Computed values

1. InGaZnO4 in a low-density amorphous state at 5.24 g/cm³, Zn atom (bonded to 4 O at 1.90 to 2.06 Å), defect-free, melt-quenched sample 5: r2SCAN (remark: such values missed their lab check; a learned potential made the glass) ⁶⁷Zn quadrupolar coupling constant C_Q -23.1 MHz, asymmetry parameter of the nuclear quadrupole interaction 0.44